Crystal  Symmetry  Functional  Remark  Energy of mixing from Pt2P3N and Pt2AsP3 in the P21 structure [meV/atom]
Pt$_4$AsP$_6$N  P1  r2SCAN0  doubtful: it includes the strain energy of another functional's geometry  45.70